* Ga4SbAs3 (space group Cm), +3% uniaxial strain along [001], other dimensions held: r2SCAN meta-GGA mean distance to the closest neighbouring atom 2.501 Å, shortest Ga–neighbor distance in the first coordination shell 2.476 Å, longest Ga–neighbour distance in the first coordination sphere 2.638 Å
* Cu5Pt4Co3 (space group P3m1), uniaxial strain ε = -1.5% along [11-20]: r2SCAN meta-GGA near-Fermi-level density of states (DOS, window half-width ≈ 0.4 eV) 0.639 states/eV per atom, spin polarization P close to the Fermi level -30.06 %, highest spin moment of any atom 2.097 μ_B, energy relative to the unstrained structure 2.736 meV/atom, longitudinal stress in uniaxial tension (+) or compression (−) -4.714 GPa